DFT results

crystal & system & theory & remark & Arrhenius E_a of the reaction from the adsorbed state at 250 °C [eV] & log10 of the pre-exponential factor for the reaction from the adsorbed state in s⁻¹ at 250 °C & decadic logarithm of the rate coefficient in s⁻¹ for reaction out of the adsorbed state at 250 °C & log10 k_r (reverse reaction, k_r in s⁻¹) at 250 °C & Arrhenius desorption energy E_des of the gaseous product, T = 250 °C [eV] & log10(ν_des / s⁻¹) of the gaseous product at 250 °C \\
\hline
methylated amorphous SiO2 (a model of SiOCH), with 2.8 Si-CH3 and 1.4 OH per nm² & reaction Ru(tmm)(CO)3 → Ru(tmm)(CO)2* + CO (Ru(tmm)(CO)3 = tricarbonyl(trimethylenemethane)ruthenium) at a full inhibitor layer of benzoic acid (bound by PhCOOH + OH* → C7H5O2* + H2O; 0.7 per nm²), 1.45 nm² cell, gas at 10 Pa & transition-state theory on r²SCAN+rVV10 & not checked against measurements; one patch of a glass that a learned potential made; the slab may have a lower form; with estimated vibrations & 1.68 & 13.1 & -3.1 & 9.3 & 0.29 & 14.0 \\